crystal & space group & case & functional & remark & result \\
\hline
GaAlO$_3$ & R3c, No. 161 & (11$\bar{2}$0)-oriented surface, 9.9-Å-thick slab & DFT-PBE & - & electron affinity 4.9 eV \\
MgMnS$_2$ & Cm, No. 8 & (010)-oriented surface, 5.5-Å-thick slab & DFT-PBE & not the ground state & electron affinity 4.2 eV \\
CoNiB2 & Amm2 & - & PET-OMat-S (machine-learned potential) & - & heat of formation -0.3 eV atom⁻¹ \\
ScGa$_2$AlO$_6$ & R3, No. 146 & - & DFT-r2SCAN & - & calculated largest spacing between adjacent energy levels near the Fermi level 4.880 eV; calculated HOMO-LUMO gap 4.880 eV \\
CoPd & C2/m, No. 12 & (100)-oriented surface, 13.1-Å-thick slab & DFT-PBE & - & net magnetization 1.1 μB/atom \\
NiIn$_2$ & I4/mcm, No. 140 & (101)-oriented surface, 10.3-Å-thick slab & DFT-PBEsol & - & surface formation energy 0.9 J/m2 \\
tantalum tetratelluride & P4/mcc, No. 124 & (110)-oriented surface, 13.8-Å-thick slab & DFT-PBEsol & - & work function Φ 4.0 eV \\
hcp Mn & P63/mmc & (0001) surface, 8.0 Å film & DFT-PBEsol & doubtful & density of states within about 0.2 eV of the Fermi energy 0.995 states/eV per atom \\